Simulation summary

According to DFT-r2SCAN, ordered Ni<sub>2</sub>Ge<sub>0.5</sub>Si<sub>0.5</sub> (114) (space group Pnma) (nonmagnetic calculation) has a surface energy of 1.73 J/m2.

According to DFT-r2SCAN, the (031) surface of SrCu2GeSe4 (space group Ama2) (remark: may be polar) has a surface energy of 0.47 J/m2.

According to r²SCAN+rVV10, Ce2 Gd1 Rb8 S12 Ta1 (132) (space group C2) has a surface energy of 0.37 J/m2.

According to r²SCAN+rVV10, Bi2 Sr9 Te6 (001) (space group P-1) (remark: may be polar) has a surface energy of 0.71 J/m2.

According to r²SCAN+U, O6 Rh2 W1 (211) (space group P4<sub>2</sub>/mnm) has a surface energy of 1.60 J/m2.

At the DFT-r2SCAN level, Li1 O2 Si1 Ti2 (10-10) (space group P6<sub>3</sub>/mmc) shows a surface energy of 1.22 J/m2.

According to r²SCAN+rVV10, As1 Mg1 Tl1 (0001) (space group R-3m) has a surface energy of 0.21 J/m2.

At the r²SCAN+rVV10 level, ordered TiTe<sub>1.5</sub>S<sub>0.5</sub> (10-1) (space group C2/m) shows a surface energy of 0.17 J/m2.

At the DFT-r2SCAN level, Si2 V1 Zr2 (211) (space group P4/mbm) shows a surface energy of 1.97 J/m2.

At the DFT-PBEsol level, Hg4 Pd1 Pt3 (421) (space group P4/mmm) shows a surface energy of 1.15 J/m2.

According to r²SCAN+rVV10, Al1 Ni1 Pt2 (101) (space group P4/mmm) has a surface energy of 2.40 J/m2.

According to DFT-r2SCAN, Ca1 Ga1 Hf1 La1 O6 (100) (space group Pc) has a surface energy of 1.38 J/m2.